DFT results

DFT-PBEsol predicts that orthorhombic Tl2TaNbS5O (space group Pmmm, #47) (P = 2 GPa) has a unit-cell edge length a of 4.403 Å, a lattice parameter b of 4.805 Å, a c-axis lattice parameter of 9.629 Å, a ρ_calc of 7.000 g cm⁻³, a mean NN distance of 2.464 Å and a shortest center-to-vertex distance in the O coordination polyhedron of 2.202 Å.